{"formula": "monoclinic zirconium selenide (ZrSe3)", "sg": "P21/m, No. 11", "xc": "GFN1-xTB (tight binding)", "remark": "doubtful: the gap is so narrow that the bands may be crossed or inverted", "theoretical band-gap energy [eV]": 0.0, "lab value": "optical gap = 1.25 eV (ZrSe3 type)"}
{"formula": "tetragonal Cu2TlBSe4", "sg": "I-4, No. 82", "xc": "GW (G₀W₀@r2SCAN)", "theoretical band-gap energy [eV]": 0.4}
{"formula": "hexagonal hafnium telluride (HfTe)", "sg": "P-6m2, No. 187", "xc": "HSE12s", "theoretical band-gap energy [eV]": 0.0}
{"formula": "trigonal Ga3AlAsSb3", "sg": "P3m1, No. 156", "xc": "DFT (LDA)", "theoretical band-gap energy [eV]": 0.0}
{"formula": "Zn5S3SeTe", "sg": "R3m", "case": "+3% biaxial strain in the (10-10) plane", "xc": "HSE12s", "theoretical band-gap energy [eV]": 0.8}
{"formula": "hexagonal strontium zinc magnesium silicide (Sr3ZnMg3Si2)", "sg": "P-62m, No. 189", "xc": "TM", "theoretical band-gap energy [eV]": 0.0}
{"formula": "PbTiO3", "sg": "Imma", "xc": "DD-RSH-CAM", "theoretical band-gap energy [eV]": 3.1}
{"formula": "monoclinic Cu2CdSnSSe3", "sg": "Cm, No. 8", "case": "+3% uniaxial strain along [010], other dimensions held", "xc": "HISS", "theoretical band-gap energy [eV]": 1.2}